Ga₃Sc₄Ge (space group Pmm2), neutral Sc_Ga (site 1 of 3), 32-atom cell, chemical potentials of the pure elements | LDA (remark: doubtful: it includes the strain energy of another functional's geometry) | formation enthalpy 2.06 eV
Hf₅S₈Se₂ (space group P3m1), neutral Se_S (site 8 of 8), 45-atom cell, chemical potentials of the pure elements | r2SCAN+D3(BJ) | formation enthalpy 0.51 eV